DFT results

dimerized Si(100)-(2×1) surface saturated with one H atom per dimer atom, reaction Si-H* + Hf(MeCp)2Me2 → Si-Me* + HfH(MeCp)2Me (Hf(MeCp)2Me2 = dimethylbis(methylcyclopentadienyl)hafnium), 1.18 nm² cell by r2SCAN+rVV10 (remark: not checked against measurements) => reaction energy before product desorption, relative to the separated reactants -0.64 eV, net reaction energy with reactants and products at infinite separation -0.16 eV, energy required to desorb the gaseous product 0.48 eV
H-transfer step from adsorbed CH$_3$N(C)CH$_2$ to the Ru(0001) surface, CH$_3$N(C)CH$_2$* → CH$_3$N(C)CH* + H* by optB88-vdW//rev-vdW-DF2 (remark: not checked against measurements) => reaction energy relative to isolated adsorbed species, without coadsorbate interactions 0.08 eV
reaction Pt(cyclo[CH2CH2CHCHCH2CHCHCH])(CH3)2* → Pt(CH3)2* + cyclo[CH2CH2CHCHCH2CHCHCH]* on Si-terminated PtSi(011) (axes b < a < c) by RPBE//rev-vdW-DF2 (remark: this method puts whole depositions too far uphill; a pose with a barely broken bond is lower; the surface itself rearranges) => reaction energy relative to isolated adsorbed species, without coadsorbate interactions -0.89 eV
reaction Al(N(CH3)2)(hfac)* → Al(N(CH3)2)* + hfac* on Al-terminated θ-CuAl2(001), hfac: hexafluoroacetylacetonate by RPBE//rev-vdW-DF2 (remark: this method puts whole depositions too far uphill; the surface itself rearranges) => reaction energy relative to isolated adsorbed species, without coadsorbate interactions 0.51 eV
CCHCH$_2$CHCCCH$_2$CO* → CH$_2$CCCHCH$_2$CHC* + CO* on Ir(111) by RPBE//rev-vdW-DF2 (remark: not checked against measurements) => reaction energy relative to isolated adsorbed species, without coadsorbate interactions -0.62 eV
a-SiO$_2$ with a free-OH surface coverage of 1.4 groups/nm², etch step (*O)3Si(OH) + HF(g) → (*O)2SiF(OH) + *OH (HF breaking the Si-O back bond), at the Si that starts bonded to O at 1.62, O at 1.64, O at 1.64 and O at 1.66 Å, whose 1.64 Å bond breaks, 1.45 nm² cell by r2SCAN+rVV10 (remark: not checked against measurements; one patch of a glass that a learned potential made; one site of one small amorphous model; the surface is metastable, as it has a lower form) => E$_{rxn}$ (product minus isolated reactants) -0.16 eV, ΔE$_r$ for the best of the sites examined (separated reactants to product) -2.32 eV
surface reaction CH$_3$CC_ads → CH$_2$CC_ads + H_ads on RhAl(110), Al/Rh termination by optB88-vdW//rev-vdW-DF2 (remark: not checked against measurements) => reaction energy relative to isolated adsorbed species, without coadsorbate interactions 0.57 eV
amorphous Si3N4 with 4.3 NH2 and 4.3 NH per nm², reaction N-H* + Ru(tmm)(CO)3 → N-Ru(CO)3(tmm·H)* (Ru(tmm)(CO)3 = tricarbonyl(trimethylenemethane)ruthenium) at a full inhibitor layer of 2,2,6,6-tetramethyl-3,5-heptanedione (enol) (bound by Hthd + NH2* → C11H19O2* + NH3; 1.7 per nm²), less one molecule per cell,, 1.16 nm² cell by optB88-vdW//r2SCAN+rVV10 (remark: not checked against measurements; its edge-sharing tetrahedra may be unusually reactive; one patch of a glass that a learned potential made; the reference layer relaxed to a lower form; the slab has a lower form) => reaction energy before product desorption, relative to the separated reactants -0.36 eV
MeC(NMe)2* + CH$_3$CH$_2$OH* → MeC(NMe)(NHMe)* + CH$_3$CH$_2$O* on Cu(111), HMe-amd: N,N'-dimethylacetamidine, Me-amd: N,N'-dimethylacetamidinate by RPBE//rev-vdW-DF2 (remark: not checked against measurements) => reaction energy relative to isolated adsorbed species, without coadsorbate interactions -0.06 eV
the reaction SiIN(C(CH3)(NCH3))(CH3)* → SiN(C(CH3)(NCH3))(CH3)* + I* on Si-terminated NiSi2(111) by r2SCAN+rVV10//rev-vdW-DF2 (remark: not checked against measurements) => reaction energy relative to isolated adsorbed species, without coadsorbate interactions -0.14 eV
Ge(100)(2×1)-Cl, one Cl atop each dimer atom, etch step (*Ge)2(*GeCl)GeCl + Cl(g) → (*Ge)(*GeCl)GeCl2 + *Ge• (Cl• breaking the Ge-Ge back bond), 1.28 nm² cell by r2SCAN+rVV10 (remark: not checked against measurements; its electronic state is in doubt; without the halogen atom's spin-orbit coupling) => E$_{rxn}$ at the lowest-energy site found, separated reactants → product -1.49 eV
amorphous WO3 with 4.1 OH per nm² (a model of tungsten's native oxide), reaction Hacac → acac* + H* (by O-H scission; Hacac = acetylacetone (enol)), 1.46 nm² cell by HSE06-D3(BJ)//r2SCAN+rVV10 (remark: not checked against measurements; one patch of a glass that a learned potential made) => reaction energy before product desorption, relative to the separated reactants -1.17 eV